Computed values

[r2SCAN+rVV10] Mg2TeSe in R3m, point defect F_{i}: relaxation volume Ω_rel of an interstitial fluorine atom = -4.4 Å3, ΔM_tot of the cell on adding one F atom = 0.00 μB
[DFT-r2SCAN] HfTi3N4 in Pm-3m, interstitial F: relaxation volume Ω_rel of an interstitial fluorine atom = 14.7 Å3, ΔM_tot of the cell on adding one F atom = 0.00 μB
[DFT-r2SCAN] Fe7Co in Im-3m, point defect F_{i}: relaxation volume Ω_rel of an interstitial fluorine atom = 13.9 Å3, ΔM_tot of the cell on adding one F atom = 1.49 μB
[DFT-r2SCAN] Pt2Ge5 in C2/c, point defect F_{i}: relaxation volume Ω_rel of an interstitial fluorine atom = 11.7 Å3, ΔM_tot of the cell on adding one F atom = 0.00 μB
[DFT-r2SCAN] Fe2CoSn in F-43m, point defect F_{i}: relaxation volume Ω_rel of an interstitial fluorine atom = 18.0 Å3, ΔM_tot of the cell on adding one F atom = 2.12 μB
[DFT-r2SCAN] Ti2InN MAX phase, point defect F_{i}: relaxation volume Ω_rel of an interstitial fluorine atom = 12.8 Å3, ΔM_tot of the cell on adding one F atom = 0.00 μB
[DFT-r2SCAN] MnFe2Sn3 in Cmmm, interstitial F: relaxation volume Ω_rel of an interstitial fluorine atom = 4.4 Å3, ΔM_tot of the cell on adding one F atom = -0.27 μB
[DFT-r2SCAN] MnP-type nickel monosilicide, point defect F_{i}: relaxation volume Ω_rel of an interstitial fluorine atom = 16.6 Å3, ΔM_tot of the cell on adding one F atom = 0.00 μB
[DFT-r2SCAN] Pd7B3 in P6_3mc, point defect F_{i}: relaxation volume Ω_rel of an interstitial fluorine atom = 19.6 Å3, ΔM_tot of the cell on adding one F atom = 0.00 μB
[DFT-r2SCAN] Bi2Mg4O9 in P-3c1, point defect F_{i} (remark: with one O atom pushed out of its site): relaxation volume Ω_rel of an interstitial fluorine atom = 10.4 Å3
[DFT-r2SCAN] Gd2ZrO5 in Cmcm, point defect F_{i}: relaxation volume Ω_rel of an interstitial fluorine atom = -6.0 Å3, ΔM_tot of the cell on adding one F atom = 1 μB
[DFT-r2SCAN] Fe4Pt in I4/m, point defect F_{i}: relaxation volume Ω_rel of an interstitial fluorine atom = 14.5 Å3, ΔM_tot of the cell on adding one F atom = 0.88 μB
[DFT-r2SCAN] BaGdO3 in R-3c, interstitial F (remark: with one O atom pushed out of its site): relaxation volume Ω_rel of an interstitial fluorine atom = 11.1 Å3
[DFT-r2SCAN] rocksalt cadmium oxide, point defect F_{i}: relaxation volume Ω_rel of an interstitial fluorine atom = 14.6 Å3, ΔM_tot of the cell on adding one F atom = 0.00 μB
[DFT-r2SCAN] LuAM (LuAM), point defect F_{i}: relaxation volume Ω_rel of an interstitial fluorine atom = 2.1 Å3, ΔM_tot of the cell on adding one F atom = 1 μB
[r2SCAN+rVV10] Sc4Bi3Te in Cmmm, interstitial F: relaxation volume Ω_rel of an interstitial fluorine atom = 8.7 Å3, ΔM_tot of the cell on adding one F atom = 0.00 μB